r²SCAN-L gives Pd<sub>3</sub>Ga<sub>2</sub>B (space group Pmm2, #25) a density of states within about 0.2 eV of the Fermi energy of 0.338 states/eV per atom. GGA-PBEsol predicts that Ba2SrMg (space group F-43m) has an atomic volume of 44 Å3/atom. r²SCAN gives InAu<sub>2</sub>AsS<sub>4</sub> (space group P1, #1) a static ε<sub>r</sub> of 10. vdW-DF-cx gives WReS<sub>3</sub>Se (space group P3m1, #156) (remark: doubtful: it includes the strain energy of another functional's geometry) a ΔH<sub>f</sub> of -0.6 eV/atom. PET-MAD-S 1.6 (machine-learned potential) predicts that SrZnGaN (space group P4/nmm, #129) has an elastic tensor component C<sub>44</sub> of 37.30 GPa, a Poisson's ratio (Voigt–Reuss–Hill average) of 0.286, a longitudinal sound velocity v<sub>l</sub> (polycrystalline) of 4.689 km/s, a v<sub>t</sub> (polycrystal) of 2.569 km/s and a Debye temperature derived from elastic moduli of 324.6 K. GGA-PBEsol gives TiCr<sub>5</sub>Se<sub>6</sub> (space group P-31m, #162) (remark: doubtful) a Poisson's ratio (Voigt–Reuss–Hill average) of 0.261, a longitudinal sound velocity v<sub>l</sub> (polycrystalline) of 4.353 km/s, a v<sub>t</sub> (polycrystal) of 2.476 km/s and a Debye temperature derived from elastic moduli of 318.1 K. GGA-PBEsol predicts that In<sub>2</sub>Ga<sub>2</sub>PAs<sub>3</sub> (space group R3m, #160) has a wavenumber of the lowest-lying optical phonon at the Brillouin zone centre (negative if imaginary) of 37.46 cm^-1, an isotropic average of the lattice thermal conductivity tensor at room temperature of 14.90 W m⁻¹ K⁻¹, a phonon thermal conductivity perpendicular to the c-axis at room temperature of 15.94 W m⁻¹ K⁻¹ and a lattice thermal conductivity (κ<sub>xx</sub> + κ<sub>yy</sub> + κ<sub>zz</sub>)/3 at room temperature with one isotope per element of 14.99 W m⁻¹ K⁻¹. MS-PBEl gives HfCdGa<sub>2</sub> (space group P4/mmm, #123) an atomic volume of 18 Å3/atom. DD-RSH-CAM gives chalcostibite copper antimony disulfide (-0.5% uniaxial strain along [001]) a calculated electronic band gap of 1.7 eV. Experiment gives CuSbS2 (Pnma) a band gap of 1.5 eV (direct, p-type). GGA-PBEsol gives CaCoF<sub>6</sub> (space group R-3m, #166) (on the lattice of BaCoF6) (remark: doubtful; without LO-TO splitting) an ω<sub>max</sub>(Γ) of 575 cm^-1. DFT-LDA predicts that HfZrMo2 (space group Fm-3m) has an average band velocity magnitude at E<sub>F</sub> of 4.568 10⁵ m/s. GGA-PBEsol predicts that La2PtNiN (space group P4/mmm) has a calculated electronic band gap of 0.0 eV. HSE predicts that RuNiAgAl<sub>2</sub> (space group I4mm, #107) (+2.25% biaxial strain in the (001) plane) has a calculated electronic band gap of 0.0 eV. PET-OMat-S (machine-learned potential) predicts that V2Pd (space group P4/nmm) (at 4 GPa) has an atomic volume of 14 Å3/atom. WC gives ScPdPtSn (space group F-43m, #216) a density of states within about 0.2 eV of the Fermi energy of 0.486 states/eV per atom and an average band velocity magnitude at E<sub>F</sub> of 5.513 10⁵ m/s. optB88-vdW predicts that Ni<sub>5</sub>Sb (space group Cmmm, #65) has a ΔH<sub>f</sub> of 0.0 eV/atom. HSE gives tetragonal zirconium oxide (+1% uniaxial strain along [100]) a calculated electronic band gap of 5.7 eV. In experiments on unstrained ZrO2 (tetragonal, P42/nmc), the band gap is 5.8 eV. CAM-B3LYP predicts that F (fluorine) (space group P6<sub>3</sub>/m, #176) has a calculated electronic band gap of 10.3 eV. GGA-PBEsol predicts that RbBrF2 (space group P63/mmc) (+2% biaxial strain in the (0001) plane) has an E(ε) − E(0) of 1.036 meV per atom and an average in-plane stress (tensile positive) of 0.352 GPa. PET-OMat-S (machine-learned potential) gives CaCu<sub>3</sub>Ge (space group P4mm, #99) a ΔH<sub>f</sub> of -0.2 eV/atom. GGA-PBEsol gives L12 NbRh<sub>3</sub> (+3% biaxial strain in the (110) plane, other dimensions held) a density of states within about 0.2 eV of the Fermi energy of 0.618 states/eV per atom, an average band velocity magnitude at E<sub>F</sub> of 4.864 10⁵ m/s, an E(ε) − E(0) of 50.04 meV per atom and an average in-plane stress (tensile positive) of 17.37 GPa. HISS+SOC gives BaAuZn<sub>2</sub> (space group R-3m, #166) an atomic volume of 26 Å3/atom. r²SCAN gives InGa3Sb2As2 (space group R3m) (remark: without LO-TO splitting) an ω<sub>max</sub>(Γ) of 256 cm^-1. GW (G0W0 from HSE06) predicts that Ba<sub>2</sub>InO<sub>3</sub>Br (space group P4/nmm, #129) (-1% biaxial strain in the (001) plane) has a calculated electronic band gap of 3.7 eV.